{"compound": "CsGaI4", "space_group": "I-4", "method": "G0W0 with spin-orbit coupling", "calculated band gap [eV]": 4.43}
{"compound": "Li3V2Mo4O11", "space_group": "C2/m, No. 12", "method": "r2SCAN+U+rVV10", "density [g/cm³]": 5.28, "energy above competing phases [meV/atom]": 124, "states at Fermi level [per eV per atom]": 0.14}
{"compound": "YInO3 (yttrium indate)", "space_group": "P6_3/mmc, No. 194", "method": "r²SCAN", "density [g/cm³]": 5.91, "energy above competing phases [meV/atom]": 26, "cohesive energy [eV/atom]": 5.84}
{"compound": "Co(OH)2", "space_group": "Fdd2", "lab value": "Co(OH)2 (β, C6 type, P-3m1): density 3.81 g/cm³", "method": "r²SCAN", "density [g/cm³]": 3.39, "cohesive energy [eV/atom]": 4.05}
{"compound": "Cs2AgGaBr6", "space_group": "P-3m1, No. 164", "method": "HSEsol", "volume [Å³ per atom]": 33.3}
{"compound": "Zr6FeSn2", "space_group": "P-62m, No. 189", "method": "r²SCAN", "density [g/cm³]": 7.19, "energy above competing phases [meV/atom]": 25, "cohesive energy [eV/atom]": 5.42, "states at Fermi level [per eV per atom]": 0.96}
{"compound": "Rb3CrF6", "space_group": "Fm-3m, No. 225", "method": "r2SCAN+U", "formation energy [eV per atom]": -3.09}
{"compound": "CoTi3S6", "space_group": "P-31c, No. 163", "method": "r²SCAN", "formation energy [eV per atom]": -1.41}
{"compound": "Cs2MgNiO4", "space_group": "I-4, No. 82", "method": "r2SCAN+U", "formation energy [eV per atom]": -1.52}
{"compound": "MnHg7O2", "space_group": "C2/m", "method": "r²SCAN", "formation energy [eV per atom]": -0.56}
{"compound": "CuScTe2", "space_group": "C2/m, No. 12", "method": "r²SCAN", "density [g/cm³]": 5.91, "energy above competing phases [meV/atom]": 9, "cohesive energy [eV/atom]": 4.03}
{"compound": "Na4Ni3Sb2O10", "space_group": "C2/m", "method": "r2SCAN+U", "formation energy [eV per atom]": -1.70}
{"compound": "Cs2Cu2ZrSe4", "space_group": "C222, No. 21", "method": "r2SCAN+rVV10", "formation energy [eV per atom]": -1.17}
{"compound": "NaBa4Sb3O12", "space_group": "Im-3m, No. 229", "method": "HSE06", "calculated band gap [eV]": 3.70}
{"compound": "PbGeO4", "space_group": "I41/a", "method": "r²SCAN", "magnetic moment [μB per atom]": 0.00}
{"compound": "NbVO2", "space_group": "R-3m, No. 166", "method": "r²SCAN", "volume [Å³ per atom]": 11.3}